Crystal; Symmetry; Method; Free-carrier plasma frequency [eV]; Square root of the mean-square Fermi velocity [×10⁵ m/s]; ρ_0λ product [×10⁻¹⁶ Ω m²]; ħω_p,min [eV]; Drude plasma energy (maximum over directions) [eV]; Figure of merit ρλ along the optimal transport axis [×10⁻¹⁶ Ω m²]
YPd14Sb; P4/mmm; DFT (r2SCAN); 3.20; 2.48; 13.7; 2.88; 3.35; 12.8
Sc2Ru5ZnB2; P4/mbm; DFT (r2SCAN); 3.97; 3.13; 11.7; 2.39; 6.00; 5.93